| Compound | Case | Method | Shortest Ge-Ni distance from the solute [Å] | Shortest Ge-Al distance from the solute [Å] | Bader charge of the Ge solute [e] | Voronoi volume of the Ge solute [Å³] |
|---|---|---|---|---|---|---|
| germanium atom replacing aluminum at the Σ3 [1-10](111) symmetric tilt grain boundary in NiAl of CsCl type | most stable site, one solute atom per 0.57 nm² | DFT (r2SCAN) | 2.37 | 2.93 | -0.06 | 12.6 |